First-principles data

When ordered In₀.₅Ga₀.₂₅Al₀.₂₅Sb (space group P4̄2m) is calculated with PBE, the bulk modulus is 42 GPa.
When ordered Cd₀.₂₅Zn₀.₇₅S₀.₇₅Se₀.₂₅ (space group R3m) is calculated with PBEsol, the bulk modulus is 70 GPa.
We ran MACE-MPA-0 (machine-learned potential) on Mg2Zr3O8 (space group P63mc) and found that its bulk modulus is 126 GPa.
When ordered Cd₀.₅Zn₀.₅Te₀.₂₅Se₀.₇₅ (space group R3m) is calculated with Stillinger-Weber (force field), the bulk modulus is 59 GPa.
When ordered InP₀.₅Sb₀.₅ (space group R3̄m) is calculated with PET-OMAD-S (machine-learned potential), the bulk modulus is 61 GPa.
We ran r2SCAN on ordered Al₀.₂₅In₀.₇₅ (space group I4/mmm) and found that its bulk modulus is 47 GPa.
When PtPdRb₄C₄ (space group C2/m) is calculated with PET-OMat-S+D3(BJ) (machine-learned potential), the bulk modulus is 37 GPa.
We ran GFN1-xTB (tight binding) on In6P2As3Sb (space group Cm) and found that its bulk modulus is 56 GPa.
When Zn5Se3Te2 (space group Imm2) is calculated with Stillinger-Weber (force field), the bulk modulus is 76 GPa.
We ran LDA on ordered Cd₀.₇₅Zn₀.₂₅Te₀.₅Se₀.₅ (space group Cmm2) and found that its bulk modulus is 54 GPa.
When InBP₂ (space group P3m1) is calculated with PET-OMat-S (machine-learned potential), the bulk modulus is 80 GPa.
We ran MACE-MPA-0 (machine-learned potential) on Bi2GaSbTe6 (space group Cm) and found that its bulk modulus is 21 GPa.
When ordered CdS₀.₂₅Se₀.₂₅Te₀.₅ (space group R3m) is calculated with Stillinger-Weber (force field), the bulk modulus is 48 GPa.
When Ta3Nb3C5N (space group Pm) is calculated with MACE-MPA-0 (machine-learned potential), the bulk modulus is 258 GPa.
When PdPtSi (space group P6̄2m) is calculated with PET-OMAD-S (machine-learned potential), the bulk modulus is 209 GPa.
We ran SevenNet-l3i5 (machine-learned potential) on Al₄Ag₃ (space group I4/mmm) and found that its bulk modulus is 91 GPa.
We ran PET-MAD-S 1.6+D3(BJ) (machine-learned potential) on ZnCd3Cl6Br2 (space group P3m1) and found that its bulk modulus is 24 GPa.
When ordered InAs₀.₂₅P₀.₇₅ (space group P4̄3m) is calculated with MACE-MPA-0 (machine-learned potential), the bulk modulus is 65 GPa.
When HgCd₄MgSe₄S₂ (space group Cm) is calculated with SevenNet-0 (machine-learned potential), the bulk modulus is 46 GPa.
We ran vdW-DF-C09 on Ba6N2BiSb (space group P-6m2) and found that its bulk modulus is 34 GPa.
We ran PBE on AlGaNP (space group P3m1) and found that its bulk modulus is 110 GPa.
We ran PBE on HfTiZr2Si4O16 (space group C2) and found that its bulk modulus is 216 GPa.
We ran PBE on RuNiSi4 (space group P4/mmm) and found that its bulk modulus is 157 GPa.
When ordered Sn₀.₅Ge₀.₅PbSe₂ (space group P4/mmm) is calculated with PBEsol, the bulk modulus is 56 GPa.